{"formula": "(11-24) NaZnP surface", "sg": "P63/mmc, hexagonal", "xc": "DFT-r2SCAN", "surface formation energy [J/m²]": 0.69}
{"formula": "CaCuSF", "sg": "P4/nmm, tetragonal", "xc": "DFT-r2SCAN", "calculated density [g/cm^3]": 4.28, "energy relative to competing phases [meV/atom]": 3, "cohesive energy (E_coh) [eV/atom]": 4.74}